Relaxed structures from a DFT study of the aqueous cleavage of the Ge-Ge bond of Ge(OH)F2-GeH3 (a cluster model of germanium) by HF; 3 further explicit waters

They can include metastable forms and fragments. Learned potentials proposed many of the starting structures.

The reactants' complex (3 F, 2 Ge, 11 H and 4 O atoms, singlet), relaxed in B3LYP-D4 in a continuum of water:
20
pbc="F F F"
O -0.809 1.231 -0.63
Ge -0.239 -0.068 -1.7
F -1.101 -1.532 -1.107
F -1.234 0.205 -3.148
Ge 2.154 -0.448 -2.055
F 1.07 -0.677 2.346
O -1.076 -1.547 1.711
O 1.173 1.753 1.093
O -2.597 0.643 1.398
H -0.076 1.5 -0.002
H 2.268 -1.281 -3.333
H 2.615 -1.192 -0.8
H 2.759 0.952 -2.182
H -1.021 -1.813 0.773
H 0.146 -1.064 2.072
H -2.083 0.907 0.598
H 1.231 0.894 1.567
H 2.02 1.842 0.628
H -1.706 -0.772 1.692
H -3.496 0.468 1.079

The products' complex (3 F, 2 Ge, 11 H and 4 O atoms, singlet), relaxed in B3LYP-D4 in a continuum of water:
20
pbc="F F F"
O 0.349 -0.907 1.601
Ge -1.313 -1.379 1.052
F -0.619 -2.624 -0.102
F -2.004 -0.19 2.243
Ge 1.921 -0.144 -1.775
F -2.157 -2.69 1.907
O -2.145 -0.501 -0.279
O 0.699 1.615 1.311
O -1.171 2.052 -0.265
H 1.025 -1.4 1.105
H 2.352 1.227 -1.225
H 2.333 -1.245 -0.782
H 2.617 -0.39 -3.126
H 0.397 -0.165 -1.969
H -1.962 -0.93 -1.132
H -1.589 1.156 -0.361
H 0.636 0.599 1.465
H 1.552 1.789 0.873
H -0.081 1.846 0.609
H -0.84 2.281 -1.149

An intermediate (3 F, 2 Ge, 11 H and 4 O atoms, singlet), relaxed in B3LYP-D4 in a continuum of water:
20
pbc="F F F"
O -0.164 -0.655 1.366
Ge 0.413 -1.167 -0.295
F 1.522 0.402 -0.268
F -0.558 -0.312 -1.57
Ge 2.302 -2.595 -0.876
F -0.904 -2.511 -0.301
O -2.697 1.224 -0.781
O 0.699 2.837 0.362
O -1.326 1.645 1.351
H -0.783 -1.324 1.706
H 1.832 -4.055 -0.917
H 2.808 -2.136 -2.251
H 3.381 -2.385 0.195
H -0.552 2.238 1.015
H -2.049 0.611 -1.19
H -3.502 0.699 -0.649
H 1.301 3.246 1.004
H 1.125 1.982 0.1
H -1.959 1.533 0.551
H -0.889 0.723 1.449

An intermediate (3 F, 2 Ge, 11 H and 4 O atoms, singlet), relaxed in B3LYP-D4 in a continuum of water:
20
pbc="F F F"
O 1.232 0.484 0.22
Ge 0.399 -0.552 -1.394
F -0.118 -1.711 -2.736
F -0.069 -1.792 -0.17
Ge -1.034 1.327 -2.032
F 2.11 -0.857 -1.794
O -0.728 1.442 1.725
O 2.791 -1.035 1.772
O -2.196 -0.85 1.421
H 0.527 0.882 0.816
H -0.472 2.597 -1.388
H -1.012 1.383 -3.563
H -2.424 0.97 -1.492
H -2.978 -0.753 0.857
H -1.361 0.685 1.641
H -1.154 2.183 1.267
H 3.709 -1.06 1.455
H 2.495 -1.959 1.734
H 1.823 -0.076 0.801
H -1.539 -1.307 0.859
